Calculated properties

With EOM-CCSD, we obtain for Br6K4Mg (R-3c, rhombohedral) a mean energy of the F centre's absorption band by EOM-CCSD of 2.89 eV, a photon energy of the lowest part of the F centre's band by EOM-CCSD of 2.517 eV and a splitting of the F centre's band by EOM-CCSD of 0.68 eV.

Calculations on Ca5SeS4 (I4/mmm) with EOM-CCSD yield a mean energy of the F centre's absorption band by EOM-CCSD of 3.27 eV, a photon energy of the lowest part of the F centre's band by EOM-CCSD of 3.15 eV and a splitting of the F centre's band by EOM-CCSD of 0.19 eV.

Calculations on zinc blende MgTe with EOM-CCSD yield a mean energy of the F centre's absorption band by EOM-CCSD of 2.29 eV, a photon energy of the lowest part of the F centre's band by EOM-CCSD of 2.29 eV and a splitting of the F centre's band by EOM-CCSD of 0.00 eV.

Calculations on CaO with EOM-CCSD yield a mean energy of the F centre's absorption band by EOM-CCSD of 4.50 eV, a photon energy of the lowest part of the F centre's band by EOM-CCSD of 4.50 eV and a splitting of the F centre's band by EOM-CCSD of 0.00 eV.

Calculations on rorisite (CaClF) (P4/nmm) with EOM-CCSD yield a mean energy of the F centre's absorption band by EOM-CCSD of 3.66 eV, a photon energy of the lowest part of the F centre's band by EOM-CCSD of 3.43 eV and a splitting of the F centre's band by EOM-CCSD of 0.69 eV.